| compound | system | method | remark | conduction band velocity renormalization v/v_undoped at the nominal Fermi level for one electron per dopant (corrected for Brillouin-zone folding) | conduction-band spectral weight after unfolding, at the energy one electron per impurity atom would reach [%] | fraction of conduction-band weight on tin at the level one electron per dopant would fill to [%] | replaced-atom character of the undoped conduction band at the energy corresponding to a filling of one electron per dopant [%] |
|---|---|---|---|---|---|---|---|
| 4H-SiC (P63mc) doped with tin to 1.0×10²¹ cm⁻³ (2.08% of the silicon sites) | periodic array of neutral dopants, site beside 4 C (hexagonal), at the undoped r2SCAN lattice, site symmetry 3m, no spin-orbit coupling | TASK on r²SCAN geometries | not checked against measurements; another form is close in energy, and other methods may prefer it | 0.98 | 97 | 1.5 | 1.5 |